Computed values

Crystal & Symmetry & System & Method & Result \\
\hline
Ni3PdSi4 & P21/m & (011) surface, no spin & r2SCAN & surface energy 1.7 J/m² \\
PbSn3Se4 & Pm, No. 6 & - & a photodiode's simulation (drift-diffusion, with HSE06's gap and carriers and r2SCAN+rVV10's spectrum) & photodiode bandwidth 7.72 GHz; bandwidth-efficiency product 7.56 GHz; saturation current density 1920.1 A/cm²; quantum efficiency at 980 nm 98 % \\